Computed values

[detailed balance with unit sticking on rev-vdW-DF2] Ru(tmm)(CO)3 adsorbed on Ru(10-15), tmm: trimethylenemethane (remark: this method missed its lab check on binding energies): log10 of the desorption rate constant in s⁻¹ (200 °C) = -32.4, log10 of the desorption rate constant in s⁻¹ (300 °C) = -23.5, log10 of the desorption rate constant in s⁻¹ (400 °C) = -17.3
[DLPNO-CCSD(T)/CBS//B3LYP-D4 plus ωB97M-V/SMD solvation with no outer waters] aqueous complexation of the [Cu(H2O)4]⁺ cation by the CH3S⁻ anion to produce [Cu(CH3S)(H2O)2] + 2 H2O, ligand, in any protonation state: methanethiolate (remark: the same calculation in ωB97M-V/SMD missed its lab check; the method's mean absolute error on like measurements is 9.5 log units): log10 of the binding constant at 25 °C = 23.8